Simulation summary

We ran r2SCAN meta-GGA on a substitutional Be impurity at the Si site (Be_Si) in TaSi₂ [P3₁12, #151] (substitution level 1/18) and found that its unit cell dimension a is 4.766 Å, its c-axis lattice parameter is 6.556 Å, its average nearest-neighbor distance at the 14-coordinate dopant site is 2.808 Å and its relative change in volume per atom is -0.567 %. When a substitutional Sb impurity at the Se site (Sb_Se) (14-fold site) in La₄N₂Se₃ [C2/c, #15] (substitution level 1/12) is calculated with N12, the net spin magnetization integrated over the cell is 1 μB and the largest atomic spin magnetic moment is 0.198 μB.